{"formula": "non-crystalline SiO2 with 4.1 surface OH groups per square nanometer", "case": "reaction [CH3O3S]* + Ru(tmm)(CO)3 → [CH3O3S]Ru(tmm)(CO)2* + CO (Ru(tmm)(CO)3 = tricarbonyl(trimethylenemethane)ruthenium) at a full inhibitor layer of methanesulfonic acid (bound by MeSO3H + OH* → CH3SO3* + H2O; 3.4 per nm²), cell footprint 1.45 nm², gas pressure set to 10 Pa", "xc": "transition-state theory on optB88-vdW//r2SCAN+rVV10", "remark": "not checked against measurements; from a constrained structure, not a true saddle; one patch of a glass that a learned potential made; the slab has a lower form; with estimated vibrations", "base-10 logarithm of the per-site net rate in s⁻¹ at 150 °C, assuming no competing reactions": -20.0, "base-10 logarithm of the per-site net rate in s⁻¹ at 250 °C, assuming no competing reactions": -16.5, "base-10 logarithm of the per-site net rate in s⁻¹ at 350 °C, assuming no competing reactions": -14.1}
{"formula": "amorphous Si3N4, surface groups: 4.3 NH2/nm² + 4.3 NH/nm²", "case": "reaction N-H* + MoCl5 → N-MoCl4* + HCl at a full inhibitor layer of butanoic acid (bound by nPrCOOH + NH2* → C4H7O2* + NH3; 4.3 per nm²), cell footprint 1.16 nm², gas pressure set to 10 Pa", "xc": "transition-state theory on rev-vdW-DF2//r2SCAN+rVV10", "remark": "not checked against measurements; from a constrained structure, not a true saddle; its edge-sharing tetrahedra may be unusually reactive; its electronic state is in doubt; one patch of a glass that a learned potential made; the separated products may be too high; the slab has a lower form; with estimated vibrations", "base-10 logarithm of the per-site net rate in s⁻¹ at 250 °C, assuming no competing reactions": -15.4, "base-10 logarithm of the per-site net rate in s⁻¹ at 400 °C, assuming no competing reactions": -12.4, "base-10 logarithm of the per-site net rate in s⁻¹ at 550 °C, assuming no competing reactions": -10.5}
{"formula": "amorphous HfO2 with 6.7 OH per nm²", "case": "reaction [C2H5O]* + HfI4 → I* + [C2H5O]HfI3 at a full inhibitor layer of ethanol (bound by EtOH + OH* → C2H5O* + H2O; 5.9 per nm²), less one molecule per cell,, 1.19 nm² cell, gas at 10 Pa", "xc": "transition-state theory on optB88-vdW//r2SCAN+rVV10", "remark": "not checked against measurements; a lower path may exist; from a constrained structure, not a true saddle; in the adsorbed product the ligand only bridges to the surface; one patch of a glass that a learned potential made; the top may be a constrained point on the way into the layer; with estimated vibrations", "base-10 logarithm of the per-site net rate in s⁻¹ at 150 °C, assuming no competing reactions": 0.6, "base-10 logarithm of the per-site net rate in s⁻¹ at 250 °C, assuming no competing reactions": 0.0, "base-10 logarithm of the per-site net rate in s⁻¹ at 350 °C, assuming no competing reactions": -0.3}
{"formula": "W(110) (clean surface)", "case": "reaction AlMe3 → C3H8Al* + H* (by C-H scission; AlMe3 = trimethylaluminium) at a full inhibitor layer of (dimethylamino)trimethylsilane (bound by SiMe3(NMe2) → SiC5H14N* + ½ H2; 2.0 per nm²), cell footprint 1.48 nm², gas pressure set to 10 Pa", "xc": "transition-state theory on rev-vdW-DF2//r2SCAN+rVV10", "remark": "not checked against measurements; from a constrained structure, not a true saddle; other bonds change too; the top may be a constrained point on the way into the layer; with estimated vibrations", "base-10 logarithm of the per-site net rate in s⁻¹ at 150 °C, assuming no competing reactions": 0.0, "base-10 logarithm of the per-site net rate in s⁻¹ at 250 °C, assuming no competing reactions": 0.0, "base-10 logarithm of the per-site net rate in s⁻¹ at 350 °C, assuming no competing reactions": 0.1}